Calculated properties

Crystal  Space group  Functional  Result
Ti3PdN  Imma  DFT-r2SCAN  interband part of Im ε(ω) at a photon energy of 3 eV 16; interband part of Im ε(ω) at a photon energy of 5 eV 8.3
La3Rh4Al2  C2/m  DFT-r2SCAN  interband part of Im ε(ω) at a photon energy of 0.5 eV 70; interband part of Im ε(ω) at a photon energy of 0.75 eV 46; interband part of Im ε(ω) at a photon energy of 1 eV 33; interband part of Im ε(ω) at a photon energy of 1.25 eV 26; interband part of Im ε(ω) at a photon energy of 1.5 eV 23; interband part of Im ε(ω) at a photon energy of 2 eV 20
Ag2Au8Al3  Cmmm, orthorhombic  DFT-r2SCAN  interband part of Im ε(ω) at a photon energy of 3 eV 6.8; interband part of Im ε(ω) at a photon energy of 5 eV 4.0
HfNi9Si2  P4/mmm, tetragonal  DFT-r2SCAN  interband part of Im ε(ω) at a photon energy of 0.5 eV 31; interband part of Im ε(ω) at a photon energy of 0.75 eV 42; interband part of Im ε(ω) at a photon energy of 1 eV 53; interband part of Im ε(ω) at a photon energy of 1.25 eV 50; interband part of Im ε(ω) at a photon energy of 1.5 eV 48; interband part of Im ε(ω) at a photon energy of 2 eV 27
SrCo2B2  I4/mmm, tetragonal  DFT-r2SCAN  interband part of Im ε(ω) at a photon energy of 3 eV 9.4; interband part of Im ε(ω) at a photon energy of 5 eV 5.3
Mg4Pt5Sb4  R3m, rhombohedral  DFT-r2SCAN  interband part of Im ε(ω) at a photon energy of 0.5 eV 85; interband part of Im ε(ω) at a photon energy of 0.75 eV 39; interband part of Im ε(ω) at a photon energy of 1 eV 32; interband part of Im ε(ω) at a photon energy of 1.25 eV 20; interband part of Im ε(ω) at a photon energy of 1.5 eV 13; interband part of Im ε(ω) at a photon energy of 2 eV 10
Pd3Ag4Au2  C2/m, monoclinic  DFT-r2SCAN  interband part of Im ε(ω) at a photon energy of 3 eV 9.5; interband part of Im ε(ω) at a photon energy of 5 eV 4.4
Pd3InO6  Cmmm, orthorhombic  DFT-r2SCAN  interband part of Im ε(ω) at a photon energy of 0.5 eV 11; interband part of Im ε(ω) at a photon energy of 0.75 eV 4.1; interband part of Im ε(ω) at a photon energy of 1 eV 3.0; interband part of Im ε(ω) at a photon energy of 1.25 eV 2.3; interband part of Im ε(ω) at a photon energy of 1.5 eV 3.4; interband part of Im ε(ω) at a photon energy of 2 eV 11
La2Ir5P2  P4/mmm, tetragonal  DFT-r2SCAN  interband part of Im ε(ω) at a photon energy of 3 eV 14; interband part of Im ε(ω) at a photon energy of 5 eV 10
Zr3Rh5  Cmcm, orthorhombic  DFT-r2SCAN  interband part of Im ε(ω) at a photon energy of 3 eV 22; interband part of Im ε(ω) at a photon energy of 5 eV 14
MoCr4Pt  F-43m, cubic  DFT-r2SCAN  interband part of Im ε(ω) at a photon energy of 0.5 eV 96; interband part of Im ε(ω) at a photon energy of 0.75 eV 68; interband part of Im ε(ω) at a photon energy of 1 eV 58; interband part of Im ε(ω) at a photon energy of 1.25 eV 50; interband part of Im ε(ω) at a photon energy of 1.5 eV 45; interband part of Im ε(ω) at a photon energy of 2 eV 40
Ti5MoRh4  P4/mmm, tetragonal  DFT-r2SCAN  interband part of Im ε(ω) at a photon energy of 0.5 eV 69; interband part of Im ε(ω) at a photon energy of 0.75 eV 47; interband part of Im ε(ω) at a photon energy of 1 eV 36; interband part of Im ε(ω) at a photon energy of 1.25 eV 34; interband part of Im ε(ω) at a photon energy of 1.5 eV 30; interband part of Im ε(ω) at a photon energy of 2 eV 21
Ba3Cu2Zn2As4  P-3m1, trigonal  r2SCAN+rVV10  interband part of Im ε(ω) at a photon energy of 3 eV 9.4; interband part of Im ε(ω) at a photon energy of 5 eV 9.2
LiScPtAl  F-43m, cubic  DFT-r2SCAN  interband part of Im ε(ω) at a photon energy of 3 eV 15; interband part of Im ε(ω) at a photon energy of 5 eV 4.4
HfTa2B6  P6/mmm, hexagonal  DFT-r2SCAN  interband part of Im ε(ω) at a photon energy of 0.5 eV 66; interband part of Im ε(ω) at a photon energy of 0.75 eV 37; interband part of Im ε(ω) at a photon energy of 1 eV 26; interband part of Im ε(ω) at a photon energy of 1.25 eV 20; interband part of Im ε(ω) at a photon energy of 1.5 eV 18; interband part of Im ε(ω) at a photon energy of 2 eV 14
La6Ru2In  C2/m, monoclinic  DFT-r2SCAN  interband part of Im ε(ω) at a photon energy of 0.5 eV 87; interband part of Im ε(ω) at a photon energy of 0.75 eV 50; interband part of Im ε(ω) at a photon energy of 1 eV 34; interband part of Im ε(ω) at a photon energy of 1.25 eV 27; interband part of Im ε(ω) at a photon energy of 1.5 eV 25; interband part of Im ε(ω) at a photon energy of 2 eV 22
HfPt7  I4/mmm, tetragonal  DFT-r2SCAN  interband part of Im ε(ω) at a photon energy of 0.5 eV 90; interband part of Im ε(ω) at a photon energy of 0.75 eV 85; interband part of Im ε(ω) at a photon energy of 1 eV 56; interband part of Im ε(ω) at a photon energy of 1.25 eV 46; interband part of Im ε(ω) at a photon energy of 1.5 eV 41; interband part of Im ε(ω) at a photon energy of 2 eV 30
AcAg2Zn3  P6/mmm, hexagonal  DFT-r2SCAN  interband part of Im ε(ω) at a photon energy of 3 eV 9.0; interband part of Im ε(ω) at a photon energy of 5 eV 5.2
YZrZn4  Pmmm  DFT-r2SCAN  interband part of Im ε(ω) at a photon energy of 3 eV 8.6; interband part of Im ε(ω) at a photon energy of 5 eV 9.9
WN  Pnma  DFT-r2SCAN  interband part of Im ε(ω) at a photon energy of 3 eV 17; interband part of Im ε(ω) at a photon energy of 5 eV 9.0
Mg6Rh5Pd  Cmmm  DFT-r2SCAN  interband part of Im ε(ω) at a photon energy of 0.5 eV 40; interband part of Im ε(ω) at a photon energy of 0.75 eV 23; interband part of Im ε(ω) at a photon energy of 1 eV 15; interband part of Im ε(ω) at a photon energy of 1.25 eV 12; interband part of Im ε(ω) at a photon energy of 1.5 eV 12; interband part of Im ε(ω) at a photon energy of 2 eV 14
ScNiRhPt  Pmmm, orthorhombic  DFT-r2SCAN  interband part of Im ε(ω) at a photon energy of 0.5 eV 28; interband part of Im ε(ω) at a photon energy of 0.75 eV 35; interband part of Im ε(ω) at a photon energy of 1 eV 39; interband part of Im ε(ω) at a photon energy of 1.25 eV 33; interband part of Im ε(ω) at a photon energy of 1.5 eV 26; interband part of Im ε(ω) at a photon energy of 2 eV 22
ErCo2B2  I4/mmm, tetragonal  DFT-r2SCAN  interband part of Im ε(ω) at a photon energy of 3 eV 8.9; interband part of Im ε(ω) at a photon energy of 5 eV 8.7
Sr3Pd3Cu2  Cmcm, orthorhombic  DFT-r2SCAN  interband part of Im ε(ω) at a photon energy of 0.5 eV 53; interband part of Im ε(ω) at a photon energy of 0.75 eV 34; interband part of Im ε(ω) at a photon energy of 1 eV 19; interband part of Im ε(ω) at a photon energy of 1.25 eV 18; interband part of Im ε(ω) at a photon energy of 1.5 eV 15; interband part of Im ε(ω) at a photon energy of 2 eV 12